When Be on C's site next to Ge on C's site in C (space group Fd-3m) (charge -1, spin 1/2, about C3v symmetry, nucleus: C with 4 C at 1.54 to 1.56 Å, 4.22 Å from the atom with the most spin, mean of 3 alike) is calculated with r²SCAN on HSE06 geometries (remark: in a test radical the isotropic part was over 25% off the all-electron value), the isotropic ¹³C hyperfine coupling a is 8.02 MHz and the axial ¹³C hyperfine coupling b (A∥ = a + 2b) is 0.60 MHz.
We ran r²SCAN on HSE06 geometries on substitutional vanadium on the Si site in 3C-SiC (3C polytype, charge -1, spin 1, about Td symmetry, nucleus: C with 4 Si at 1.87 to 1.89 Å, 4.78 Å from the atom with the most spin, mean of 12 alike) (remark: in a test radical the isotropic part was over 25% off the all-electron value) and found that its isotropic ¹³C hyperfine coupling a is 1.57 MHz and its axial ¹³C hyperfine coupling b (A∥ = a + 2b) is 0.14 MHz.